Computed values

1. ordered PbGeSe₀.₅Te₁.₅ [Pmmm, orthorhombic]: PBEsol mean atomic volume 29 Å^3/atom